Ta(HN(CH3)2)(N(CH3)2)3N adsorbed on N-terminated ε-TaN(10-11) by rev-vdW-DF2 -> shortest bond from adsorbate Ta to surface N 2.17 Å, shortest bond from adsorbate Ta to surface Ta 3.00 Å, shortest bond from adsorbate N to surface Ta 2.04 Å, longest Ta-N bond length within the adsorbate 2.41 Å, longest C-N bond length within the adsorbate 1.48 Å